{"compound": "B1 zirconium nitride", "system": "-0.8% biaxial strain in the (111) plane", "method": "r²SCAN", "lowest q = 0 optical phonon frequency ν_opt (minus sign if imaginary) [cm^-1]": 492.5}